Computed values

| Formula | Space group | Case | Theory | Remark | Result | experiment |
|---|---|---|---|---|---|---|
| 2H-PbI2 | P-3m1 | -3% biaxial strain in the (0001) plane | PBE0 | - | calculated smallest direct gap 3.604 eV | unstrained PbI2 (P-3m1): band gap = 2.3 eV |
| Pd$_4$GeSi | C2/m | - | MACE-MPA-0 (machine-learned potential) | doubtful | volume 16.3 Å³/atom | - |
| BiSbS2I2 | Pmn21 | +1.5% uniaxial strain along [100], other dimensions held | SevenNet-0+D3(BJ) (machine-learned potential) | without LO-TO splitting | top optical phonon 281 cm-1 | - |
| CdZnO2 | P3m1 | -1% biaxial strain in the (0001) plane | DFT (PBEsol) | - | energy relative to the unstrained cell 1.300 meV/atom; mean in-plane stress, positive in tension -1.371 GPa | - |
| BaSrPt2As2 | P-3m1 | -1% uniaxial strain along [11-20] | DFT (PBEsol) | - | calculated band gap 0.00 eV | - |
| Mg$_4$GeSiO$_8$ | I$\bar{4}$ | - | DFT (PBE) | - | energy of formation -2.52 eV/atom | - |
| TaSnS$_3$Se | P3m1 | - | DFT (PBEsol) | doubtful: it includes the strain energy of another functional's geometry | energy of formation -0.55 eV/atom | - |
| NbTi$_3$Si$_2$Ge$_2$ | Pmmm | - | DFT (PBE) | - | energy of formation -0.43 eV/atom | - |
| Ga2SeS | P63mc | - | DFT (r2SCAN) | - | mean electron mass 0.44 m_e | - |
| MgCdZn$_3$S$_5$ | R3m | - | RPBE | doubtful: it includes the strain energy of another functional's geometry | energy of formation -0.85 eV/atom | - |
| Cd$_2$FeO$_6$ | - | free-standing 2D crystal | vdW-DF-cx | doubtful: the run may have ended in a false, metastable or unconverged electronic or spin state | work function 7.89 eV | - |
| SrCaFeNbO6 | F-43m, cubic | - | DFT (PBE) | doubtful: the run may have ended in a false, metastable or unconverged electronic or spin state | volume 12.1 Å³/atom | - |
| Pb3HfZrTiO9 | P3m1 | +1% biaxial strain in the (0001) plane | DFT (r2SCAN) | - | lattice constant a 5.825 Å; lattice constant c 7.109 Å; density 8.610 g/cm³; mean distance to the nearest neighbour 2.084 Å; shortest distance from Ti to its first shell of neighbours 1.915 Å; strain normal to the (0001) plane -0.732 % | - |
| WCrO$_6$ | P4/nmm | - | DFT (LDA) | doubtful: it includes the strain energy of another functional's geometry | energy of formation -2.03 eV/atom | - |
| wurtzite MgSe | P63mc | - | MACE-MPA-0 (machine-learned potential) | - | lowest optical phonon at the zone centre (negative if imaginary) 59.31 cm⁻¹ | - |
| InGaSSe | P3m1 | +1.5% equibiaxial strain in (0001) | PBE+D3(BJ) | - | lattice constant a 3.875 Å; lattice constant c 15.83 Å; density 4.771 g/cm³; mean distance to the nearest neighbour 2.517 Å; shortest distance from Se to its first shell of neighbours 2.509 Å; longest distance from Se to its first shell of neighbours 2.622 Å | - |